Formula	Symmetry	System	Functional	Remark	Result
bare, unpassivated (-111) surface of the monoclinic polymorph of ZrO2	-	surface O atom (bonded to 3 Zr, and to Ga of the adsorbate; 0.6 Å below the adsorbate-free surface's top heavy atom) beside intact adsorbed GaMe3, at a coverage of 0.75/nm²	r²SCAN on r²SCAN+rVV10 geometries	-	ground-state partial charge on O from Bader analysis -1.38 e; final-state partial charge on O from Bader analysis, including the charge of the core hole -0.86 e
hydroxylated monoclinic HfO2(-111), with 2.3 terminal OH and 2.3 bridging OH per nm²	-	O atom (in C8H20N2OTa; bonded to H and Ta, and to Hf of the surface) of the adsorbed product of the step O-Ta(NtBu)(NEt2)2* + H2O → O-Ta(NtBu)(NEt2)(OH)* + HNEt2 (earlier: Ta(NtBu)(NEt2)3 binds at O-H and loses NEt2 as HNEt2), coverage 0.76 per nm²	r²SCAN on r²SCAN+rVV10 geometries	the product may have lower forms	ground-state partial charge on O from Bader analysis -1.29 e; final-state partial charge on O from Bader analysis, including the charge of the core hole -0.81 e; Bader electron gain ΔN of the adsorbate in response to core ionization (overestimates the transferred charge) 0.23
ordered Hf0.5Zr0.5O2	Pc, No. 7	Sc_{Hf}-Sc_{Hf}, 0 charge state, polar o-phase, Hf and Zr ordered on alternate (001) planes	r2SCAN	-	3-atom average of the O net atomic charge (Bader) at 4.0 Å from the defect center -1.34 e; Bader partial charge q on one oxygen atom lying 4.1 Å from the defect center -1.35 e
hydroxyl-covered hexagonal La2O3(0001) bearing 10.0 OH groups per square nanometer	-	surface O atom (bonded to 2 H and 2 La; donating 2 H bonds to O; 0.3 Å above the adsorbate-free surface's top heavy atom) beside intact adsorbed hexafluoroacetylacetone (enol), at a coverage of 0.83/nm²	r²SCAN on r²SCAN+rVV10 geometries	one of several forms of this termination; the surface is metastable, as it has a lower form; a bond of the surface opens; a little less sure, as it converged slowly	final-state partial charge on O from Bader analysis, including the charge of the core hole -0.88 e
(101) surface of α-cristobalite SiO2 with OCH3 at a coverage of 4.9 nm⁻²	-	O atom (in CO; bonded to C) of reacted CO (turned into C2H3O (with CH3 from the slab, on O)), at a coverage of 0.61/nm²	r²SCAN on r²SCAN+rVV10 geometries	other products may be lower	ground-state partial charge on O from Bader analysis -1.18 e; final-state partial charge on O from Bader analysis, including the charge of the core hole -0.66 e; Bader electron gain ΔN of the adsorbate in response to core ionization (overestimates the transferred charge) 0.56